DFT results

## cerium-doped rutile GeO2 (P42/mnm), 4.17% Ge-site substitution, 1.5×10²¹ cm⁻³, neutral dopant superlattice, lattice fixed at the undoped r2SCAN value, D_2h site, without SOC
LAK on r2SCAN geometries results
remark: not checked against measurements; another form is close in energy, and other methods may prefer it
band velocity relative to the undoped band's (corrected for the array's band folding, conduction band, at the level that one electron per dopant would reach): 0.90
spectral weight kept by the unfolded band (conduction band, at the level that one electron per dopant would reach): 81 %
share of the band on Ce (conduction band, at the level that one electron per dopant would reach): 4.2 %
share of the band on the replaced atom before doping (conduction band, at the level that one electron per dopant would reach): 2.4 %

## Se-doped GaAlAs2 (P-4m2, 1.56% of As sites substituted, 3.4×10²⁰ cm⁻³), ordered alloy, periodically repeated neutral dopants, lattice constants fixed at the undoped r2SCAN values, no SOC
TASK on r2SCAN geometries results
remark: not checked against measurements
band velocity relative to the undoped band's (corrected for the array's band folding, at the Fermi surface): 0.99
spectral weight kept by the unfolded band (at the Fermi surface): 89 %
share of the band on Se (at the Fermi surface): 2.7 %
share of the band on the replaced atom before doping (at the Fermi surface): 0.6 %